Calculated properties

At the LDA level, Mg5In (space group Cmmm) shows a near-Fermi-level density of states (DOS, window half-width ≈ 0.4 eV) of 0.413 states/eV per atom.